DFT results

Q: What does evGW@r2SCAN give for In2Al3GaAs4P2 (Cm) (at 3 GPa)?
A: The calculated VBM–CBM gap is 1.57 eV.